With MS-B86bl, we obtain for Mo_Ti in H-phase Ti₂AlC (1-in-16 replacement) a D(E) averaged from about 0.4 eV below to about 0.4 eV above EF of 0.386 states/eV per atom.
Calculations on B substituting for C in HfW2C2 (R-3m) (1 in 14) with MACE-MPA-0 (machine-learned potential) yield a substitution energy of 0.22 eV.
Calculations on Ca4Fe4P4CN3 (I4mm) with r²SCAN+rVV10 yield an average volume per atom of 13.4 Å^3/atom.
With PBEsol, we obtain for Pb substituting for In (6-fold site) in In3S4 (I41/amd) (1 in 12) a D(E) averaged from about 0.4 eV below to about 0.4 eV above EF of 0.253 states/eV per atom.
With HSE06, we obtain for ZrMn₆AlSn₅ intermetallic (P6̄m2) a D(E) averaged from about 0.4 eV below to about 0.4 eV above EF of 0.339 states/eV per atom, a spin polarisation near the Fermi level of -5.60 % and a largest local magnetic moment (spin contribution) of 4.128 μB.
With PET-OMAD-S (machine-learned potential), we obtain for Cd_Ga in TlSe-type In₀.₅Ga₀.₅Se (1-in-8 replacement) a substitution energy of 0.44 eV.
With r²SCAN, we obtain for a (001) film of AuCuIn (about 14 Å thick (on the ordered crystal's own axes), with Sn for the outermost In) (remark: doubtful) a work function of 4.47 eV.
With HSE06, we obtain for Al_Zn in HfIr₂Zn intermetallic (Fm3̄m) (1-in-8 replacement) (remark: doubtful) a D(E) averaged from about 0.4 eV below to about 0.4 eV above EF of 0.259 states/eV per atom.
With r²SCAN, we obtain for neutral V_Se (next to 1 Mo and 2 Nb) in a sheet of niobium molybdenum selenide NbMo₂Se₆ (27-site supercell) (remark: doubtful: the moment doesn't fit the electron count, so bands are partly filled on this k-mesh) a total spin moment ms of the cell of 1.106 μB and a largest local magnetic moment (spin contribution) of 0.310 μB.
With HSE06, we obtain for ZnO (P3m1) a computed widest band gap in the vicinity of the Fermi level of 2.468 eV and a computed gap between the highest occupied and lowest unoccupied levels of 2.468 eV. In experiments on ZnO (P63mc), the band gap is 3.2 eV (bulk).
With HISS, we obtain for Rb₃NbSeSTe₂ (Cm) a bulk modulus K of 13 GPa.
Calculations on the (001) surface plane of calcium magnesium oxide Ca₂MgO₃ (Immm) (t_film = 9.8 Å) with MACE-MPA-0 (machine-learned potential) yield an E_surf of 1.37 J/m^2.
With HSE06, we obtain for the (11-20) surface of LiReO3 (R3c) (7.6 Å film) a work function of 4.68 eV.
Calculations on a neutral P vacancy in Y2PTe (R-3m) (28-atom cell) with GAM yield a D(E) averaged from about 0.4 eV below to about 0.4 eV above EF of 0.399 states/eV per atom.
With PET-OMat-S+D3(BJ) (machine-learned potential), we obtain for chalcopyrite MgSiN2 (I-42d) an average volume per atom of 10.5 Å^3/atom.
Calculations on SnSi₁₀C (Pm) with HSE06 yield a computed gap between the highest occupied and lowest unoccupied levels of 0.025 eV.
With r²SCAN, we obtain for neutral V_La (12-fold site) in La₂Ag₂Sn₃ intermetallic (P2₁/m) (28-site supercell) a D(E) averaged from about 0.4 eV below to about 0.4 eV above EF of 0.354 states/eV per atom.
Calculations on Ga_B in a sheet of AgBSe₂ (1-in-8 replacement) with r²SCAN+D3(BJ) (remark: doubtful) yield a valence band maximum below the vacuum level of 5.73 eV.
Calculations on neutral Ti_Si in titanium platinum silicide TiPtSi (Pnma) (24-atom host supercell, chemical potentials taken from the elemental phases) with SevenNet-l3i5 (machine-learned potential) yield a formation energy E_f of 1.61 eV.
Calculations on the (101) surface plane of Ti₅TaIn₄ intermetallic (P4/mmm) (t_film = 11.7 Å) with r²SCAN yield an E_surf of 1.73 J/m^2.
Calculations on Sb substituting for Cu in Cu2ZnSiSe4 (Pmn21) (1 in 8) with PBEsol yield a substitution energy of 2.37 eV.
With r²SCAN+rVV10, we obtain for GeSH₂ (Cm) a cell parameter a of 5.958 angstrom, a lattice parameter b of 3.438 angstrom and a cell length c of 7.780 angstrom.
With MGGAC, we obtain for Ni substituting for Ru in B2 TiRu (Pm-3m) (1 in 16) a D(E) averaged from about 0.4 eV below to about 0.4 eV above EF of 0.373 states/eV per atom.
Calculations on P substituting for Te in Sb3Te2 (R-3m) (1 in 26) with PBEsol yield a D(E) averaged from about 0.4 eV below to about 0.4 eV above EF of 0.513 states/eV per atom.
With optB88-vdW, we obtain for Ru_Al (site 1 of 3) in ZrGa2-type TiAl₂ (dopant: Ru, 4.17%) a D(E) averaged from about 0.4 eV below to about 0.4 eV above EF of 0.564 states/eV per atom.
With HSE06, we obtain for the (112̄0) ordered Hg₀.₄Zn₀.₆Te surface (R3m) (t_film = 4.4 Å) a computed min. direct gap of 2.584 eV.
Calculations on O_N (site 3 of 6) in Ta₅W₂CN₆ (P3m1) (dopant: O, 4.17%) with HSEsol yield a D(E) averaged from about 0.4 eV below to about 0.4 eV above EF of 0.230 states/eV per atom.
Calculations on the (001) surface of ZrCrB (P4/nmm) (13.4 Å film) with PBEsol yield a work function of 3.65 eV.
Calculations on ordered Cd₀.₂Hg₀.₆Zn₀.₂Te (R3m) with PBEsol+D3(BJ) (remark: doubtful: it includes the strain energy of another functional's geometry) yield an enthalpy of formation of -0.12 eV/atom.
Calculations on the (110) surface plane of titanium palladium gallium antimonide Ti₂Pd₂GaSb (I4̄2d) (t_film = 4.3 Å) with PBEsol yield a work function of 4.18 eV.
Calculations on Y₃IrCuNiAl₃ (P6̄) with WC yield a computed energy gap of 0.00 eV.
With PBEsol, we obtain for Ga_Zn (5-fold site) in Ca₃Cu₃Zn₈ intermetallic (C2/m) (1-in-16 replacement) a D(E) averaged from about 0.4 eV below to about 0.4 eV above EF of 0.420 states/eV per atom.